Calculated properties

FeCo5Pt6 [Cmmm], +1.5% biaxial strain in the (001) plane / EAM (force field) / mean atomic volume: 13.0 Å^3/atom
MoSiC2 [R3m] / RPBE / density of states within about 0.2 eV of the Fermi energy: 0.405 states/eV per atom / mean magnitude of the group velocity on the Fermi surface: 2.982 10⁵ m/s
PbSnSSe [R3m], +2% biaxial strain in the (0001) plane, other dimensions held / PBEsol / average nearest-neighbor distance: 2.962 angstrom / shortest Pb–neighbor distance in the first coordination shell: 2.989 angstrom / maximum first-shell Pb–neighbour separation r_max: 3.070 angstrom
Sn8CuAu [C222], +1.6% uniaxial strain parallel to [010] / PBE / a-axis length: 6.512 angstrom / unit cell dimension b: 12.02 angstrom / unit-cell parameter c: 6.533 angstrom / calculated density: 7.862 g cm⁻³ / average nearest-neighbor distance: 2.825 angstrom / shortest Sn–neighbor distance in the first coordination shell: 2.814 angstrom
Mo2WHfN4 [P2/m], +0.5% equibiaxial strain in (100) / PBE / density of states within about 0.2 eV of the Fermi energy: 0.447 states/eV per atom / strain energy: 1.053 meV per atom / mean in-plane stress (negative in compression): 3.373 GPa
Si-III, +3% (001) biaxial strain, out-of-plane dimension fixed / LDA / lowest Γ-point phonon frequency excluding acoustic modes (imaginary reported as negative): 163.2 cm-1
Al3Pt2 [P-3m1] / r2SCAN / a-axis length: 4.207 angstrom / unit-cell parameter c: 5.194 angstrom / calculated density: 9.828 g cm⁻³ / average nearest-neighbor distance: 2.513 angstrom / shortest Pt–neighbor distance in the first coordination shell: 2.496 angstrom / maximum first-shell Pt–neighbour separation r_max: 2.983 angstrom [expt.: a = 4.209 Å (hexagonal); Al3Pt2 (phase not stated): density 9.862 g/cm³ (phase stable below 1794 K, X-ray)]
Ge5S4Se [Immm] / PET-MAD-S 1.6 (machine-learned potential) / mean atomic volume: 20.4 Å^3/atom
4H-SiC [P63mc], +1.2% biaxial strain in the (0001) plane / PBE / static εr: 10.7 [expt.: unstrained SiC (4H, P63mc): static permittivity 10]
Zn2Cd4SeS5 [P3m1] / PBEsol / C13: 44.59 GPa / C33: 113.9 GPa / C44: 16.60 GPa / Poisson's ratio (Voigt–Reuss–Hill average): 0.356 / aggregate compressional wave velocity VP: 4.292 km/s / transverse sound velocity vt of the polycrystalline aggregate: 2.029 km/s
Fe4Rh [R-3m] / PET-OMat-S (machine-learned potential) / VRH shear modulus G: 74.13 GPa / Young's modulus (Voigt–Reuss–Hill average): 185.0 GPa / C11: 252.8 GPa / C12: 33.24 GPa / C13: 50.70 GPa / C33: 338.9 GPa
K2BaS2 [P-3m1], ε = +1% along [11-20], all other strain components zero / PBEsol (remark: doubtful) / hole effective mass mh* harmonically averaged over directions: 2.477 m0